M-type LuTaO4 (C2/c), Gd(Lu), under the most favorable growth conditions for the defect; r²SCAN with HSE06 band edges; formation energy with Fermi level in mid gap 0.13 eV
Sr2MgBi2 (Cmc21), electrons; r²SCAN + SOC (remark: The undoped crystal's own electrons and holes change the coefficient by 10 μV/K or more up to 10¹⁸ per cm³ at 600 K and up to 10¹⁹ at 900 K, and the second set's often at heavier doping and lower temperature too. Those values hang on the gap, and on giving electrons and holes the same relaxation time. r2SCAN usually makes a gap too narrow. HSE06 gives these bands a gap of 0.47 eV); highest power factor over relaxation time (with a coefficient of at least 100 microvolt per K, 600 K) 11 ×10¹⁰ W/(m K² s)
MnSe2O5 (Pbcn); r²SCAN + SOC; orbital moments (spins along a, Mn) 0.002 μB; orbital moments (spins along c, Mn) 0.002 μB
C20H15ClN2O (P-1); r²SCAN+rVV10 shifted to the HSE06 gap; onset of direct absorption at 10 per μm 3.06 eV
Lu2HgO4 (C2/m); r²SCAN; field gradient Vzz (Hg) -61.8 ×10²¹ V/m²; field gradient's asymmetry (Hg) 0.19; quadrupole coupling size (Hg) 578 MHz; highest NQR line (Hg) 291 MHz
Ba6AuN3 (P21/m); r²SCAN+rVV10; field gradient Vzz (Au) 15.8 ×10²¹ V/m²; field gradient's asymmetry (Au) 0.21; quadrupole coupling size (Au) 209 MHz; highest NQR line (Au) 105 MHz
CsAuPaS3 (Cmcm); r²SCAN+rVV10; field gradient Vzz (Au) -19.4 ×10²¹ V/m²; field gradient's asymmetry (Au) 0.24
melt-quenched amorphous Te85Sb15; r²SCAN+rVV10; density 5.691 g/cm³; mean coordination 2.338; mean bond length 2.840 Å
TiNbMnRh (P4mm); r²SCAN + SOC; magnetic anisotropy constant 0.029 MJ/m³; magnetic anisotropy energy 0.011 meV per magnetic atom
FePd8Ga2 (C2/m); r²SCAN + SOC; orbital moments (spins along b, Fe) 0.061 μB; orbital moments (spins along [0.28 0 1], Fe) 0.067 μB
Ba2AuF6 (Cmce), 197Au Mössbauer resonance; r²SCAN; quadrupole splitting (Au) 0.65 mm/s; field gradient Vzz (Au) 5.84 ×10²¹ V/m²; field gradient's asymmetry (Au) 0.57
BaAl4O7 (Pmn2_1), Co(Al), 4b site (0.25, 0.18, 0.47), under growth conditions most favorable to the defect; r²SCAN with HSE06 band edges; formation energy with Fermi level at valence band top (charge +2) -0.74 eV; formation energy with Fermi level at valence band top (charge +1) -0.77 eV; formation energy with Fermi level at valence band top (charge 0) 0.71 eV
NaCd4P3 (R-3m); HSE06 + SOC; undoped Seebeck coefficient (300 K) -819 μV/K
Ba2MnPoO6 (Fm-3m); r²SCAN + SOC; orbital moments (spins along c, Mn) -0.019 μB; orbital moments (spins along a, Mn) -0.018 μB
interface of Si0.75Ge0.15625Sn0.09375 with Ge on a (001) Si0.34375Ge0.65625 substrate; HSE06 + SOC (remark: the electron barrier from the first layer into the second missed its lab check); electron barrier from the first layer into the second 0.315 eV
a-Sc0.9Ga0.1O1.5/4H-SiC gate stack; r²SCAN (remark: a learned potential made the glass); insulator density 3.797 g/cm³; insulator's optical permittivity 4.108
Y2NbPt3Ge4 (P-4m2); r²SCAN; field gradient Vzz (Nb) -0.48 ×10²¹ V/m²; quadrupole coupling size (Nb) 3.74 MHz; highest NQR line (Nb) 0.624 MHz
BaCa2Sb2 (P-3m1); r²SCAN + SOC (remark: The undoped crystal's own electrons and holes change the coefficient by 10 μV/K or more up to 10¹⁸ per cm³ at 900 K, and the second set's often at heavier doping and lower temperature too. Those values hang on the gap, and on giving electrons and holes the same relaxation time. r2SCAN usually makes a gap too narrow. HSE06 gives these bands a gap of 1.62 eV); undoped conductivity over relaxation time (600 K) 9.6e-06 ×10¹⁸ per Ω m s
BaIn2Se4 (I422); r²SCAN+rVV10; rms displacement along one axis at 298 K (Ba) 0.123 Å; rms displacement along one axis at 298 K (In) 0.122 Å; rms displacement along one axis at 298 K (Se) 0.122 Å
ZnSeO4·H2O (C2/c), 300 K; r²SCAN; median free path (heat carriers) 15 nm; median lifetime (heat carriers) 6.0 ps
Ga3AlSb4 (P-43m), Si(Al), under the most favorable growth conditions for the defect; r²SCAN+rVV10 with HSE06 band edges (remark: further charges may be stable); formation energy with Fermi level at valence band top (charge -1) 2.80 eV
alpha-Zn2V2O7, Al(Zn), under the most favorable growth conditions for the defect; r²SCAN with HSE06 band edges (remark: further charges may be stable); formation energy with Fermi level at valence band top (charge 0) 0.83 eV
Sr6BiFe(BO3)6 (R-3); r²SCAN + SOC; magnetic anisotropy constant 0.026 MJ/m³; magnetic anisotropy energy 0.064 meV per magnetic atom
K4ZnP2 (R-3m); HSE06 + SOC; undoped conductivity over relaxation time (a, 900 K) 0.00046 ×10¹⁸ per Ω m s; undoped conductivity over relaxation time (c, 900 K) 0.00048 ×10¹⁸ per Ω m s